DFT results

| formula | symmetry | method | electron eff. mass (ab plane) [m_0] |
|---|---|---|---|
| CdF$_{6}$Hg | R-3, #148 | r²SCAN | 7.2 |